First-principles data

Compound & Space group & Method & Result \\
\hline
LiRuF6 & R-3 & SevenNet-l3i5 (machine-learned potential) & frequency of the lowest Γ-point optical mode (negative values denote imaginary frequencies) 33.79 1/cm \\
AlZn₂LiO₄ & #121 & DFT (r2SCAN) & CBM effective mass 0.34 mₑ \\